{"formula": "LaAg2Al2", "sg": "P4/nmm", "case": "neutral Al vacancy (5-fold site), 40-atom cell", "xc": "r2SCAN meta-GGA", "average outward displacement of the defect's nearest neighbors [Å]": -0.051, "maximum host-atom displacement [Å]": 0.087}
{"formula": "BaIrRhCu", "sg": "R3m, no. 160", "xc": "HSE06 hybrid DFT", "calculated band gap [eV]": 0.00}
{"formula": "Mg2Cd4S3Se3", "sg": "P2/m", "case": "As substituting for Se (next to 2 Cd and 4 Mg), 1 in 6", "xc": "PET-OMat-S (machine-learned potential)", "substitution energy [eV]": 2.06}
{"formula": "Zr4GaC2", "sg": "Cmcm, no. 63", "case": "V_Ga^×, 42-atom cell", "xc": "HSE06 hybrid DFT", "electronic DOS in a window of about ±0.4 eV centered on the Fermi energy [states/eV per atom]": 0.425}
{"formula": "Ti2WMn3", "sg": "P4/mmm, no. 123", "xc": "DFT (PBEsol)", "second-order elastic constant C33 [GPa]": 428.1, "second-order elastic constant C44 [GPa]": 73.21, "largest local spin magnetic moment μ_spin [μ_B]": 0.494, "ν_VRH": 0.310}
{"formula": "Ca3Zn2Si4", "sg": "C2/m, no. 12", "case": "(010) facet, 6.1 Å film", "xc": "r2SCAN meta-GGA", "average nearest-neighbor distance ⟨dNN⟩ [Å]": 2.562, "extent of the slab's atomic coordinates along the surface normal [Å]": 4.325, "min. internuclear distance [Å]": 2.243}
{"formula": "RhPtCu4", "sg": "P4/mmm, no. 123", "xc": "LDA (VWN)", "electronic DOS in a window of about ±0.2 eV centered on the Fermi energy [states/eV per atom]": 0.777}
{"formula": "RbTlAu2I4", "sg": "I222, no. 23", "xc": "PET-MAD-S 1.6 (machine-learned potential)", "average volume per atom [A^3/atom]": 40.0}
{"formula": "RhAl8", "sg": "I4/mmm", "case": "(100) surface, 8.4 Å film", "xc": "r2SCAN meta-GGA", "surface formation energy [J/m2]": 1.07}
{"formula": "Ta2Pd9Zn", "sg": "P4/mmm, no. 123", "case": "Ti_Ta, 1 in 8", "xc": "r2SCAN meta-GGA", "unit cell dimension a [Å]": 3.916, "unit-cell parameter c [Å]": 11.71, "mean dopant-site bond length (CN = 12) [Å]": 2.763, "volumetric strain based on volume per atom [%]": -0.252}
{"formula": "Li3Hg2In3SeS7", "sg": "P1", "xc": "HSE06 hybrid DFT", "elastic-constant Debye temperature TD [K]": 226.4}
{"formula": "ScInN2", "sg": "C2/c", "case": "Si substituting for N (next to 3 In and 3 Sc), 1 in 16", "xc": "SCAN+rVV10", "remark": "doubtful", "net spin magnetization integrated over the cell [μ_B]": 0.312, "largest local spin magnetic moment μ_spin [μ_B]": 0.060}